Computed values

We ran RPBE ΔSCF on r2SCAN+rVV10 geometries on a surface Co atom (bonded to 9 Co, and to Cl and Al of the adsorbate; level with the adsorbate-free surface's top heavy atom) beside intact adsorbed AlMe2Cl on bare (0001)-oriented cobalt surface (coverage 1.19 per nm²) (remark: its lab check passed, but had no case like this; partly dissociated, with a bond stretched by over 18%; its calibration, in a metal, may not carry over; at best metastable, as a reacted form is lower; about the mean of a spin-split line) and found that its core-level Co 2p3/2 binding energy (from the Fermi level, calibrated to one measured line) is 778.15 eV.

We ran r2SCAN ΔSCF on r2SCAN+rVV10 geometries on a Co atom (in C6H5CoO; bonded to 6 C, and to 3 Ti of the surface) of the adsorbed product of the step CoCp(CO)2 → Co(C5H5)(CO)* + CO* on bare (0001)-oriented titanium surface (coverage 0.84 per nm²) (remark: its lab check passed, but had no case like this; its calibration, in a metal, may not carry over; the product may have lower forms; less sure for a transition metal in a compound) and found that its core-level Co 2p3/2 binding energy (from the Fermi level, calibrated to one measured line) is 778.62 eV.